Rb2K2Ag2AsP in Pm
functional: WC
remark: doubtful: it includes the strain energy of another functional's geometry
formation energy referenced to the P21/m phases of RbKAgP and RbKAgAs: 0.605 meV atom⁻¹